DFT results

Q: What does r²SCAN give for monoclinic Y6Si2TeS3 in C2/m?
A: The modulus of rigidity (G) is 50.4 GPa, the E is 124 GPa, the ν is 0.23, the ρ is 4.69 g/cm³, the incompressibility K is 76.6 GPa and the universal anisotropy is 0.52.

Task: estimate the r²SCAN result for LaAgAs in P63/mmc.
Answer: modulus of rigidity (G) 39.1 GPa, E 101 GPa, ν 0.29, ρ 7.44 g/cm³, incompressibility K 76.5 GPa and universal anisotropy 0.29